First-principles data

| crystal | space group | case | functional | remark | minimum optical phonon frequency ω_min at the Γ point (imaginary modes negative) [cm^-1] |
|---|---|---|---|---|---|
| NaAgSe | P4/nmm | +1.5% biaxial strain in the (001) plane | GGA-PBE | doubtful: the pseudopotential, basis or grid may have caused an error | 58.31 |